Computed values

Li<sub>5</sub>Ga<sub>2</sub>Al<sub>3</sub>S<sub>10</sub> [C2] by PBE -> formation energy from the elements -1.19 eV/atom
thallium cobalt iron telluride (Tl2CoFeTe4) [No. 121] by r2SCAN -> formation energy from the elements -0.14 eV/atom
K<sub>2</sub>Mn<sub>3</sub>O<sub>4</sub> [Fddd] by r2SCAN -> formation energy from the elements -1.72 eV/atom
(S<sub>3</sub>Br<sub>3</sub>)(AsF<sub>6</sub>) [P1] by r²SCAN+D4 -> formation energy from the elements -1.27 eV/atom